crystal & space group & case & method & remark & lowest antisite pair formation energy [eV] \\
\hline
BiScTe$_3$ & R3m & - & DFT (r2SCAN) & - & 0.02 \\
HfGeTe$_4$ & Cmc2$_1$ & - & r2SCAN+rVV10 & - & 0.76 \\
Cu4FeGe2S7 & C2 & - & DFT (r2SCAN) & - & 0.20 \\
Gd3Co2Ge7 & Cmmm & - & DFT (r2SCAN) & another defect is cheaper & 1.67 \\
YMgCo$_2$Ni$_2$ & Imm2 & - & DFT (r2SCAN) & - & 0.07 \\
AgBiTe$_2$ & R$\bar{3}$m & - & r2SCAN+rVV10 & - & 0.49 \\
Sr3Al2As4 & C2/c & - & DFT (r2SCAN) & - & 3.44 \\
LiIn$_2$AsSe$_2$ & I$\bar{4}$m2 & - & r2SCAN+rVV10 & - & 0.79 \\
Fe$_5$Sn & Cmmm & elements: metals & DFT (r2SCAN) & - & 0.18 \\
Nd$_2$OsSi$_2$ & C2/m & - & DFT (r2SCAN) & - & 2.27 \\
Ba$_2$AgAl$_7$ & P4mm & elements: metals & DFT (r2SCAN) & - & -0.07 \\
NaLi$_2$Sb & Fm$\bar{3}$m & - & r2SCAN+rVV10 & - & 0.45 \\
LiIr4Al3 & Im-3m & elements: metals & DFT (r2SCAN) & - & -0.07 \\
Cu$_3$Mn$_3$Te$_8$ & R$\bar{3}$m & - & r2SCAN+rVV10 & - & 0.11 \\
NaIrBi & P4/nmm & elements: metals & DFT (r2SCAN) & - & 1.70 \\
CdAs & Pbca & - & DFT (r2SCAN) & - & 2.25 \\
NaSbTe$_2$ & R$\bar{3}$m & - & r2SCAN+rVV10 & - & 0.34 \\
Mn$_2$Al$_2$Ge & C2/m & - & DFT (r2SCAN) & - & -0.04 \\
MnFe$_3$Al$_4$ & P4/mmm & elements: metals & DFT (r2SCAN) & - & 0.17 \\
Ba$_2$Al$_7$Si & P4mm & elements: metals & DFT (r2SCAN) & - & 0.05 \\
Mg$_2$HgTe$_3$ & Cc & - & r2SCAN+rVV10 & - & -0.02 \\
Lu$_2$CoRu$_3$ & R$\bar{3}$m & - & DFT (r2SCAN) & - & 0.00 \\
BiGeTe$_3$ & R$\bar{3}$ & elements: metals & DFT (r2SCAN) & - & 1.56 \\
Ca$_2$MgBi$_2$ & Cmc2$_1$ & - & r2SCAN+rVV10 & - & 1.09 \\
ordered Hg$_{0.25}$Zn$_{0.75}$Te & Pmn2$_1$ & - & DFT (r2SCAN) & - & 0.08 \\
zinc-blende GaSb & F$\bar{4}$3m & - & r2SCAN+rVV10 & - & 1.40 \\
monoclinic Cu$_2$SiS$_3$ & - & - & hybrid DFT (HSE06) & - & 2.49 \\
HgZnGeS4 & I-4 & elements: metals & DFT (r2SCAN) & - & 0.21 \\
Zr$_6$FeAl$_2$ & P$\bar{6}$2m & - & DFT (r2SCAN) & - & 0.79 \\
FeRh$_4$Si$_2$ & R$\bar{3}$m & - & DFT (r2SCAN) & - & 1.20 \\
V9Fe3Ga4 & P-43m & elements: metals & DFT (r2SCAN) & - & -0.45 \\
ordered CdTe$_{0.8}$Se$_{0.2}$ & P3m1 & - & DFT (r2SCAN) & - & 3.63 \\